DFT results

- [Ti(C7H5O2)(OH)3(H2O)2](aq), octahedral, singlet, ligand bound by 1 carboxyl O; ligand, in any protonation state: benzoate: B3LYP-D4/C-PCM with 12 explicit outer waters average Ti–O(carboxyl) bond length 2.091 Å, average Ti–O(hydroxide) bond length 1.836 Å, mean Ti–O(aqua) distance 2.202 Å, number of solute–outer water hydrogen bonds with the solute as donor 6, number of H-bonds accepted by the solute from the outer waters 5
- aqueous [Ti(C3H6NO3)(OH)3(H2O)], octahedral, singlet, ligand bound by 1 amine N and 1 carboxyl O, protonated at alcohol O; ligand, in any protonation state: L-serinate: B3LYP-D4/C-PCM with 12 explicit outer waters average Ti–O(carboxyl) bond length 2.048 Å, dav(Ti–N_amine) 2.226 Å, average Ti–O(hydroxide) bond length 1.848 Å, mean Ti–O(aqua) distance 2.264 Å, number of solute–outer water hydrogen bonds with the solute as donor 6, number of H-bonds accepted by the solute from the outer waters 7
- [TiO(C2H3O2)(OH)2(H2O)2]⁻ dissolved in water, octahedral, singlet, ligand bound by 1 carboxyl O; ligand, in any protonation state: acetate: B3LYP-D4/C-PCM with 12 explicit outer waters average Ti–O(carboxyl) bond length 2.098 Å, mean bond length ⟨Ti–O_oxo⟩ 1.677 Å, average Ti–O(hydroxide) bond length 1.917 Å, mean Ti–O(aqua) distance 2.396 Å, number of solute–outer water hydrogen bonds with the solute as donor 5, number of H-bonds accepted by the solute from the outer waters 9